First-principles data

RbPbAsO$_{4}$ in Pnma, #62 | DFT-r2SCAN | mean atomic volume: 18 Å³ per atom
LaIrSi-type BaPtAs, (210)-oriented surface | DFT-r2SCAN (remark: on (210), with the saddle 0.07 eV below the gas) | DFT-r2SCAN reaction barrier for CO$_{2}$ dissociation starting from the free molecule and clean surface: 0.00 eV
Ca$_{2}$ZrTiO$_{6}$ in P2$_{1}$/m, #11 | DFT-r2SCAN | shear elastic modulus: 100 GPa | elastic modulus (E): 251 GPa
ThPdSi in P6$_{3}$mc, #186 | DFT-PBEsol | mean atomic volume: 21 Å³ per atom
CaMg$_{4}$Zn$_{2}$ in Cmmm, #65 | r²SCAN+rVV10 | magnetic moment: 0.0 μB/atom
alpha-zinc pyrovanadate, sodium at the zinc position | the study of a defect (r²SCAN, against HSE06's band edges) | formation energy of the defect with the Fermi level at mid-gap, under growth conditions that favour it: 1.05 eV
Ca$_{2}$MgAg$_{3}$ in P2$_{1}$/m, #11 | DFT-r2SCAN | E$_{f}$: -0.3 eV atom⁻¹
CaSO4 in I41/amd | DFT-HSE06 | calculated lowest direct bandgap: 8.03 eV
TaBeGa in Imma | DFT-r2SCAN | shear elastic modulus: 145 GPa | elastic modulus (E): 343 GPa
CsSnTeSe$_{2}$ in P$\bar{1}$, #2, (100)-oriented surface | r²SCAN+rVV10 | γ$_{surf}$: 0.2 J/m^2
X1-lanthanum oxyorthosilicate | DFT-HSE06 | calculated lowest direct bandgap: 6.27 eV | calculated band gap with SOC: 6.20 eV | mass density: 5.45 g/cm³ | energy above the convex hull of competing phases: -35 meV per atom; vs experiment: optical gap = 4.94 eV (undoped, indirect Tauc plot, diffuse reflectance)
LiU3O8 in P-6 | DFT-HSE06 | magnetic moment: 0.0 μB/atom
MgCdSi$_{2}$As$_{4}$ in I$\bar{4}$, #82 | the study of doping limits (r²SCAN, against HSE06's band edges) | depth of the n-type pinning level below the bottom of the conduction band: 0.30 eV | p-type doping limit above the VBM: -0.02 eV
InSbTe2 in R3m | r²SCAN+rVV10 | shear elastic modulus: 15 GPa | elastic modulus (E): 37 GPa
Ta2Se in P4/nmm, (001) surface | r²SCAN+rVV10 | γ$_{surf}$: 0.3 J/m^2
ZrSb2 in Pnnm | DFT-r2SCAN | magnetic moment: 0.0 μB/atom